Calculated properties

HSE predicts that Li on Zn's site next to Zn on Ga's site in InGaZnO4 (P2/m) (Ga and Zn ordered in rows, charge +1, spin 3/2, about C1 symmetry, nucleus: Zn with 5 O at 1.94 to 2.20 Å, part of the defect, 5.18 Å from the atom with the most spin) (remark: the sign means little, as η is near 1) has a zinc-67 nuclear quadrupole coupling constant (NQCC) of -16.8 MHz and an EFG asymmetry parameter η of 0.95.

PBEsol on HSE06 geometries predicts that Ag on Zn's site next to N on O's site in wurtzite ZnO (P63mc) (charge +2, spin 1, about Cs symmetry, nucleus: Zn with 4 O at 1.92 to 2.11 Å, 2.89 Å from the atom with the most spin, mean of 2 alike) has a zinc-67 nuclear quadrupole coupling constant (NQCC) of 40.7 MHz and a Voronoi spin population of the atom of 0.021 electrons.

PBEsol on HSE06 geometries gives a defect pair of an Y-for-Al substitution and a Zn-for-Al substitution in AlN (charge +1, spin 1, about C1 symmetry, nucleus: Zn with 4 N at 1.93 to 2.19 Å, part of the defect, 1.96 Å from the atom with the most spin) a zinc-67 nuclear quadrupole coupling constant (NQCC) of 30.5 MHz and a Voronoi spin population of the atom of 0.097 electrons.

DD-PBE0 on HSE06 geometries gives a defect pair of a F-for-O substitution and a Zn-for-Al substitution in sapphire (Al2O3) (charge +1, spin 1/2, about C1 symmetry, nucleus: Zn with 4 O at 1.88 to 2.17 Å, part of the defect, 2.4 Å from the atom with the most spin) a zinc-67 nuclear quadrupole coupling constant (NQCC) of 38.0 MHz and a Voronoi spin population of the atom of 0.016 electrons.